Simulation summary

In5AlN5As (space group P1), neutral In vacancy (site 1 of 5), 24-atom cell by mBEEF (remark: doubtful: a missing or small moment may come from starting with too little spin, or none) → electronic DOS in a window of about ±0.4 eV centered on the Fermi energy 0.228 states/eV per atom
(110)-oriented CoCuInBi surface (space group Pmc2₁), 6.4 Å film by BEEF-vdW → electronic DOS in a window of about ±0.2 eV centered on the Fermi energy 0.750 states/eV per atom, spin polarization around the Fermi energy -42.65 %, largest on-site spin moment 1.184 μB
(001)-oriented HfCoSi surface (space group Pnma), 3.5 Å film by r²SCAN+rVV10+SOC → computed band gap 0.00 eV
Al₆AsSb₅ (space group C2), Sn substituting for Sb (site 2 of 3), 1 in 20 by revTPSS (remark: doubtful: it includes the strain energy of another functional's geometry) → substitution energy 1.13 eV
(001)-oriented Pt₂Ni surface (space group I4₁/amd), 11.4 Å film by vdW-DF-C09 (remark: doubtful: it includes the strain energy of another functional's geometry) → surface energy per unit area 2.90 J m⁻²
Nb2Rh2In (space group I4/mmm) by HSE06 (remark: doubtful: it relaxed to a cell whose proportions differ from the given one's by over 8%) → mean atomic volume 16.8 Å^3/atom
FePdSb₄ (space group P2₁/c) by r²SCAN+rVV10 → mean atomic volume 21.5 Å^3/atom
Mg₂YSnN (space group P4/mmm), neutral Mg-on-Y antisite, 30-atom cell, from the pure elements by HSE06 (remark: doubtful: it includes the strain energy of another functional's geometry) → formation energy 2.30 eV
MnCo₆P₄ (space group P-6m2), neutral Co vacancy (11-fold site), 33-atom cell, from the pure elements by HSE06 (remark: doubtful: it includes the strain energy of another functional's geometry) → formation energy 1.31 eV
Ti3MoAl2 (space group Cmmm) by r2SCAN → lattice constant a 4.528 Å, b 13.58 Å, c-axis length 6.239 Å, density 5.082 g/cc, mean NN distance 2.711 Å, mean Al–neighbor distance (8 nearest neighbors) 2.773 Å
TaNb₂SiC₄ (space group P3m1), neutral interstitial C, 32-atom cell, from the pure elements by HSE06 (remark: doubtful: it includes the strain energy of another functional's geometry) → formation energy 1.83 eV
CsKIn2F6 (space group R3) by HSE06 → mean atomic volume 20.4 Å^3/atom